| Compound | Symmetry | Method | Remark | Heat of formation [eV atom⁻¹] |
|---|---|---|---|---|
| C<sub>5</sub>Si<sub>3</sub> | P3m1 | rev-vdW-DF2 | - | 0.22 |
| intermetallic Co<sub>3</sub>Ag | Pmmn | PET-OMat-S (machine-learned potential) | - | 0.31 |
| zircon thorium orthogermanate | - | rVV10 | doubtful: it includes the strain energy of another functional's geometry | -2.94 |
| Ga<sub>7</sub>AlP<sub>3</sub>As<sub>5</sub> | Pm | PET-MAD-S 1.6 (machine-learned potential) | - | -0.49 |
| intermetallic MnFePtNi | P4mm | DFT-PBEsol | - | -0.07 |
| Cd<sub>6</sub>Se<sub>3</sub>Te<sub>2</sub>S | Cm | PET-OMAD-S (machine-learned potential) | - | -0.50 |
| Ta<sub>3</sub>Nb<sub>3</sub>P<sub>2</sub>N<sub>4</sub> | P1 | LAK | doubtful: it includes the strain energy of another functional's geometry | -0.86 |
| SrCa<sub>5</sub>SnGeO<sub>2</sub> | Amm2 | DFT-r2SCAN | doubtful: it includes the strain energy of another functional's geometry | -1.74 |
| MoReSe<sub>4</sub> (molybdenum rhenium selenide) | Cm | DFT (LDA) | doubtful: it includes the strain energy of another functional's geometry | -0.44 |
| GaAlO3 | Cm | PBE+D3 | doubtful: it includes the strain energy of another functional's geometry | -2.43 |
| Ge<sub>2</sub>Se<sub>3</sub>S | C2 | r2SCAN+D3(BJ) | doubtful: it includes the strain energy of another functional's geometry | -0.34 |
| TaMo<sub>2</sub>SnSe<sub>8</sub> (tantalum molybdenum tin selenide) | P-6m2 | DFT-r2SCAN | doubtful: it includes the strain energy of another functional's geometry | -0.54 |